First-principles data

| crystal | space group | case | method | remark | surface energy σ [J m⁻²] |
|---|---|---|---|---|---|
| (11-20)-oriented Ti4CrAlN2 surface | #187 | film 4.4 angstroms in thickness | PET-OMat-S (machine-learned potential) | - | 2.09 |
| (101)-oriented Sc5Pt4Sn surface | #123 | film 12.8 angstroms in thickness | r²SCAN+rVV10+SOC | doubtful: it includes the strain energy of another functional's geometry | 1.86 |
| CaRhSi | P4/nmm | (100) surface, 8.2 Å film | HISS | doubtful: it includes the strain energy of another functional's geometry | 1.22 |
| (010)-oriented ordered In0.8Ga0.2P0.8As0.2 surface | #44 | film 8.2 angstroms in thickness | AM05 | doubtful: it includes the strain energy of another functional's geometry | 0.60 |
| (10-11)-oriented Ta5Nb2Ni6 surface | #166 | film 4.2 angstroms in thickness | HSE | doubtful: it includes the strain energy of another functional's geometry | 2.78 |
| (110)-oriented Zn2SnO4 surface | #65 | film 14.4 angstroms in thickness | SevenNet-0 (machine-learned potential) | - | 0.36 |
| (010)-oriented SrPtIn surface | #62 | film 9.1 angstroms in thickness | GGA-PBEsol | - | 0.90 |
| LaPt2Ga | P63/mmc | (11-20) surface, 10.9 Å film | BEEF-vdW | doubtful: it includes the strain energy of another functional's geometry | 1.07 |
| Pt2CuZn | I4/mmm | (100) surface, 9.9 Å film | SOGGA | doubtful: it includes the strain energy of another functional's geometry | 2.11 |
| (110)-oriented HfRhNiSn surface | #216 | film 4.5 angstroms in thickness | r²SCAN+rVV10 | - | 1.72 |
| (100)-oriented Hg2ZnTe3 surface | #119 | film 4.5 angstroms in thickness | HSE | - | 0.12 |
| ScAg8 | I4/mmm | (110) surface, 18.3 Å film | PET-OMat-S (machine-learned potential) | - | 0.75 |
| (110)-oriented Pt4Cu surface | #87 | film 12.9 angstroms in thickness | GGA-PBEsol | - | 2.50 |
| (11-20)-oriented Sc4Ir3Ag surface | #166 | film 4.6 angstroms in thickness | PET-OMat-S (machine-learned potential) | - | 1.32 |
| (11-20)-oriented KBiSeTe surface | #160 | film 6.6 angstroms in thickness | GGA-PBEsol | - | 0.47 |
| TiPd8 | I4/mmm | (001) surface, 3.9 Å film | MEAM (force field) | - | 1.99 |
| HgZnTe2 | Pmn21 | (100) surface, 4.4 Å film | DFT-LDA | doubtful: it includes the strain energy of another functional's geometry | 0.27 |
| (11-20)-oriented Ir3Co4 surface | #160 | film 3.9 angstroms in thickness | r²SCAN | - | 2.66 |
| CdS | R3m | (11-20) surface, 8.2 Å film | r²SCAN | - | 0.43 |
| (010)-oriented ScPtGa surface | #62 | film 4.3 angstroms in thickness | r²SCAN+SOC | doubtful: it includes the strain energy of another functional's geometry | 1.64 |
| (101)-oriented MgTi surface | #129 | film 10.9 angstroms in thickness | GGA-PBEsol | - | 1.43 |
| (10-10)-oriented Mg3IrCu2 surface | #164 | film 11.4 angstroms in thickness | r²SCAN | - | 1.56 |
| (010)-oriented Ge2Bi2Se5 surface | #8 | film 11.5 angstroms in thickness | r²SCAN+rVV10 | doubtful: it includes the strain energy of another functional's geometry | 0.26 |
| (010)-oriented Pd4Te surface | #43 | film 13.2 angstroms in thickness | GGA-PBEsol | - | 0.87 |